{"formula": "Al₃N₂P", "sg": "P3m1", "xc": "PET-OMat-S (machine-learned potential)", "elastic modulus C44 [GPa]": 77.56}
{"formula": "BaAuInAs2", "sg": "P3m1", "case": "+1.5% uniaxial strain along [0001]", "xc": "PBE", "calculated electronic band gap [eV]": 0.00}
{"formula": "HfO₂", "sg": "Pca2₁", "case": "uniaxial strain ∥ [100]: +2.4%", "xc": "PBEsol", "minimum optical phonon frequency ω_min at the Γ point (imaginary modes negative) [cm⁻¹]": 118.0}
{"formula": "Ce₂ZrS₆", "sg": "P-3m1", "xc": "LDA", "remark": "doubtful: the gap is so narrow that the bands may be crossed or inverted", "calculated lowest direct band-gap energy E_dir [eV]": 0.139}
{"formula": "η-Hf₃N₂", "case": "uniaxial strain ∥ [0001]: +1%", "xc": "MACE-MPA-0 (machine-learned potential)", "strain energy per atom [meV/atom]": 1.253, "σ_uniaxial (tensile > 0) [GPa]": 2.843}
{"formula": "Zr2Ta5C7", "sg": "C2/m", "xc": "MACE-MPA-0 (machine-learned potential)", "remark": "without LO-TO splitting", "highest phonon wavenumber at q = 0 (without LO–TO splitting) [cm⁻¹]": 687}
{"formula": "CuAuGe₂", "sg": "Pmn2₁", "xc": "PBE", "volume [Å³ per atom]": 18.4}
{"formula": "KLaTi₂O₆", "sg": "Amm2", "case": "uniaxial strain ∥ [001]: -2%", "xc": "PBE", "volume [Å³ per atom]": 12.1}